First-principles data

r²SCAN shifted to the HSE06 gap gives LaAuOSe in P4bm a refractive index at 589 nm (across c) of 3.22 and a refractive index at 589 nm (along c) of 3.11.